Within GFN1-xTB (tight binding), trigonal NbSSe (P-3m1) (15% unlike-species pairs, P-3m1 ordering) is found to have an average DOS within approximately ±0.4 eV of the Fermi level of 1.046 states/eV per atom and an energy per atom referenced to the P-6m2-ordered phase with 30% unlike pairs of -4.623 meV/atom.

Within DFT (PBE), MnSiO4 (Cmmm) (-0.5% biaxial strain in the (001) plane) is found to have an atomic volume of 9 Å^3/atom.

Within HSE06@PBE, monoclinic Rb2LaLuS4 (C2/m) is found to have a theoretical energy band gap of 3.4 eV.

Within PBE+U, orthorhombic ordered Ba0.5Sr0.5Mn2O4 (Immm) is found to have an atomic volume of 14 Å^3/atom.

Within DFT (PBE), trigonal ordered In0.5Ga0.5N (P3m1) is found to have a ΘD (elastic) of 456.2 K.

Within r²SCAN+D3(BJ), orthorhombic ScB7N8 (Imm2) is found to have an atomic volume of 10 Å^3/atom.

Nd2PdO4 (I4/mmm) was studied in SevenNet-0 (machine-learned potential), where its frequency of the lowest Γ-point optical mode (negative values denote imaginary frequencies) equals -192.0 cm⁻¹.

Within DFT (PBEsol), orthorhombic ordered Ga0.5Al0.5P0.5Sb0.5 (Pmm2) ((010) in-plane biaxial strain of +2%) is found to have a maximum first-shell bond length around antimony of 2.645 Å and a lattice strain perpendicular to the (010) planes of -1.066 %.

tetragonal YAuAs2 (P4/nmm) was studied in DFT (PBE), where its enthalpy of formation equals -0.7 eV atom⁻¹.

spinel CoRh2O4 ((001) in-plane biaxial strain of +2%, no out-of-plane cell relaxation) was studied in DFT (PBEsol) (remark: doubtful: the gap is so narrow that the bands may be inverted), where its direction-averaged hole mass mh (harmonic mean) equals 1.240 m0.

Within DFT (PBE), monoclinic K3GaTe3 (P21/c) is found to have a D_calc of 3.367 g/cm³, an average distance from each atom to its closest neighbor of 3.025 Å, a unit cell dimension a of 8.690 Å, a unit-cell parameter b of 15.05 Å, a cell parameter along the c axis of 10.62 Å and a conventional-cell β of 125.9 deg.

Within DFT (PBEsol), orthorhombic GeTi3O8 (Cmmm) is found to have an enthalpy of formation of -2.8 eV atom⁻¹.

Within DFT (PBE), trigonal ordered Cd0.5Zn0.5S0.5Se0.5 (P3m1) is found to have a frequency of the lowest Γ-point optical mode (negative values denote imaginary frequencies) of 46.83 cm⁻¹.

Within DFT (PBEsol), L12 Ag3Au is found to have a frequency of the lowest Γ-point optical mode (negative values denote imaginary frequencies) of 104.0 cm⁻¹.

Within WC, orthorhombic ordered Hf0.25Zr0.75O2 (Amm2) (pressurized to 15 GPa) is found to have an electron band mass of 0.76 m0.

Within SCAN, tetragonal Li2CaSiO4 (I-42m) (pressurized to 2.5 GPa) is found to have an electron band mass of 0.51 m0.